Computed values

| Crystal | Space group | System | Functional | Remark | Result |
|---|---|---|---|---|---|
| H2NiC2N4 | Pnnm | - | DD-RSH-CAM | - | calculated max. energy gap near E_F 5.821 eV; calculated E_LUMO − E_HOMO 5.821 eV; largest atomic spin magnetic moment 1.829 μB |
| Mg2TiO4 | Pbam | neutral vacant Ti site, 28-atom cell | HSE12s | - | calculated max. energy gap near E_F 1.279 eV; calculated E_LUMO − E_HOMO 0.782 eV; net spin magnetic moment per cell 4 μB; largest atomic spin magnetic moment 0.734 μB |
| trirutile Ta2VO6 | - | O-site F (site 2 of 2), 1 in 24 | r2SCAN | not the ground state | calculated max. energy gap near E_F 0.280 eV; calculated E_LUMO − E_HOMO 0.280 eV |
| CsAlH2 | Cmcm | neutral vacant Cs site, 64-atom cell | r²SCAN+rVV10 | - | calculated max. energy gap near E_F 1.015 eV; calculated E_LUMO − E_HOMO 0.000 eV |